We ran DFT (r2SCAN) on a carbon dopant on a lanthanum site in hexagonal La2O3 (net magnetization 0 μB (q = +1), 1 μB (q = 0)) (remark: one charge is never the lowest (negative U); the host also self-traps holes; such energies were too low in their lab check) and found that its vertical emission energy for radiative hole capture at charge state 0 is 2.95 eV. When the second transition state in the aqueous cleavage of the Si-N bond of Si(NH2)2(OH)-N(SiH3)2 (a cluster model of silicon nitride) by H2F3⁻ (3 further explicit waters, etchant at 1 mol/L, associative path; at this point: 2 H transfers) is calculated with ωB97M-V/SMD//B3LYP-D4, the Wiberg bond order between the central Si and the leaving N is 0.72, the intrinsic atomic orbital partial charge on the central silicon atom is 1.81 e and the intrinsic atomic orbital (IAO) charge of the departing nitrogen is -1.33 e. When the Au_n cluster (n = 4) on silylated α-cristobalite SiO2(101) (OSiMe3 coverage 2.4 nm⁻², OH coverage 2.4 nm⁻²) (lowest-energy isomer identified, without surface reaction) is calculated with r²SCAN+rVV10 (remark: this method missed its lab check; may include a change of the surface itself; an atom lies within the surface; the flat form isn't level), the average adatom–adatom binding energy per atom of the cluster, isolated-adatom reference (positive = attractive) is 1.55 eV, the adatom detachment energy (one atom, final state an isolated adatom) is 2.47 eV, the E_form per atom (vs. bulk metal) is 1.59 eV, the average binding energy per atom of the supported cluster, free-atom reference (positive = bound) is 2.23 eV and the dissociation energy into adsorbed 2-atom and 2-atom clusters is 0.40 eV. When the reaction Et* → CH2=CH2* + H* (ligand's decomposition on a metal; following C2H6 → Et* + H) on bare W(110) (1.13 nm² cell) is calculated with rev-vdW-DF2//r²SCAN+rVV10 (remark: not checked against measurements), the reaction energy is -0.40 eV and the ΔE to the best-site product found is -0.66 eV. When a C atom (bonded to 3 H and C; 0.6 Å above the adsorbate-free surface's top heavy atom; one of 2 alike) of intact adsorbed AlEt3 on amorphous HfO2 with 6.7 F per nm² (coverage 0.84 per nm²) is calculated with PBEsol ΔSCF on r²SCAN+rVV10 geometries (remark: its lab check passed, but had no case like this; one small patch, and a learned potential made the glass; the surface is metastable, as it has a lower form), the C 1s binding energy (referenced to the vacuum level of the adsorbate-free surface, calibrated to one measured line) is 289.87 eV. We ran r²SCAN+rVV10 on initially bare Ta(110), after adsorbing 19.6 Cl per nm² (0.92 nm² cell) (remark: a rebuilt layer, which a real surface needn't reach; from a provisional projection) and found that its mean ICOHP of the intact Ta–Ta back bonds before modification, for surface Ta bonded to 1 Cl of the added atoms is -2.14 eV and its back-bond strength as mean ICOHP after modification, intact Ta–Ta bonds of surface Ta bonded to 1 added Cl is -2.17 eV. We ran r²SCAN on HSE06 geometries on W on Hf's site in HfZrO4 [Pc] (polar orthorhombic phase, Hf and Zr in alternate (001) planes, charge +1, spin 1/2, about C1 symmetry, nucleus: O with 1 W at 2.00 Å, 2 Zr at 2.16 to 2.27 Å and 1 Hf at 2.37 Å, 2.0 Å from the atom with the most spin) and found that its quadrupolar coupling constant χ of oxygen-17 is -2.70 MHz and its local spin population from Voronoi analysis is 0.025 electrons. We ran r²SCAN+rVV10 + spin-orbit coupling on F at the S site of a free-standing 2H-phase Janus MoSSe monolayer (remark: such values missed their lab check) and found that its transition level ε(1+/0) measured from the VBM is 0.87 eV, its donor ionization energy (1+/0) is 0.73 eV, its absolute (+1/0) transition level (vacuum level = 0) is -4.95 eV, its acceptor ionization energy (0/1-) is 1.82 eV, its transition level ε(0/1-) measured down from the CBM is -0.22 eV and its absolute (0/-1) transition level (vacuum level = 0) is -4.00 eV. When an O atom (bonded to 2 In and 2 Zn; 3.32 Å from the defect) at an O vacancy holding one H (charge +1; as H on metal; the missing O was bonded to 3 In and 1 Zn; nearest metals Zn at 1.9 Å, In at 2.1 Å, In at 2.2 Å, In at 2.8 Å and Zn at 3.0 Å) in amorphous phase of In-Ga-Zn-O with 5:1:3 cation stoichiometry is calculated with LAK on r²SCAN geometries (remark: such values missed their lab check; a learned potential made the glass), the nuclear quadrupole coupling constant C_Q of ¹⁷O is 2.42 MHz. When Zn2SnO4 (P4122) with 3.12% of the Zn atoms replaced by Ti (7.7×10²⁰ cm⁻³) (neutral dopant in a periodic supercell, site coordinated by 6 O, undoped r2SCAN lattice parameters, without SOC) is calculated with DFT (r2SCAN) (remark: not checked against measurements), the EF relative to the CB edge (undoped host, rigid bands, equal number of added electrons) is 0.966 eV and the DOS(EF) of the pristine host under equivalent rigid-band electron doping is 1.5e+21 per eV per cm³. We ran transition-state theory with Eckart tunneling on ωB97M-V//ωB97X-D3(BJ) on the oxidative addition reaction Pt(PF3)3 + CH4 → PtH(CH3)(PF3)3 in the gas phase (remark: this method missed its lab check on rates; may be far slower at low pressure) and found that its log10 rate constant (cm3 molecule-1 s-1, 100 °C, high-P limit) is -31.0, its log10 rate constant (cm3 molecule-1 s-1, 200 °C, high-P limit) is -27.2, its log10 rate constant (cm3 molecule-1 s-1, 300 °C, high-P limit) is -24.6 and its log10 rate constant (cm3 molecule-1 s-1, 400 °C, high-P limit) is -22.8. We ran r²SCAN ΔSCF on HSE06 geometries on an O atom (bonded to 2 Zr at 1.97 to 2.00 Å with an angle of 142°; 5.4 Å from the defect's centre; 5.1 Å into the amorphous ZrO2 from the other interface) at an O vacancy (charge 0; 1.8 Å into the amorphous ZrO2 from the interface) in a stack of amorphous ZrO2 on amorphous Al2O3 (remark: atoms' shifts narrowly missed their lab check; one small model of the interface) and found that its O 1s binding energy shift relative to the average inside the defect-free amorphous ZrO2 is -0.37 eV. When the Pt-N pair (Pt on Ni's site and N off-centre on a vacant Ni site) in orthorhombic NiSi [Pnma, No. 62] (MnP prototype, 96 sites in the supercell, d = 3.45 Å, site distance 3.34 Å, common host neighbours: 1, 3 Si + 1 Ni around N) is calculated with DFT (r2SCAN), the d_min(N-Si) is 1.80 Å and the distance of the nitrogen atom from its nominal lattice position is 1.03 Å. When one monolayer of Si2STe in the SnS structure type, oriented with Si,S above and Si,Te below (relaxed from a polar initial structure) is calculated with PBEsol with spin-orbit coupling (remark: not checked against measurements; another form is lower than the polar one), the minus the ionization energy referenced to the upper vacuum level, with the VBM 0.68 of the way from Γ toward X is -4.108 eV and the conduction band minimum relative to the vacuum above (at 0.19 of the way from X to S) is -3.711 eV. When an O atom (bonded to 3 In at 2.08 to 2.17 Å) in amorphous ternary oxide containing indium and zinc in a mole ratio of 2 to 1 (non-defective cell, melt-quench realization 7) is calculated with r²SCAN with semicore states (remark: such values missed their lab check; a learned potential made the glass), the nuclear quadrupole coupling constant C_Q of ¹⁷O is 5.54 MHz. When a BaZrO3-based perovskite alloy with 1 Al on the Zr sublattice and 1 F on the O sublattice per 8 formula units (lowest-energy configuration found, zero stress, space group P4, pseudocubic axes with a ≤ b ≤ c) is calculated with PBEsol on r²SCAN+rVV10 geometries (remark: this method missed its lab check; its symmetry isn't settled), the electronic contribution to the permittivity along a is 4.78, the high-frequency dielectric constant along b is 4.78 and the cc component of the high-frequency dielectric tensor ε∞ is 4.75.